Computed values

Calculations on beta-UO4H2 with r2SCAN+rVV10 yield an avg. Bader vol. (U) of 15.0 Å3, an avg. Bader vol. (O) of 16.7 Å3 and an avg. Bader vol. (H) of 1.8 Å3.